Compound; Symmetry; Functional; Formation energy [eV/atom]
rhombohedral MoTaMn2O6; R3, No. 146; r2SCAN+U; -2.4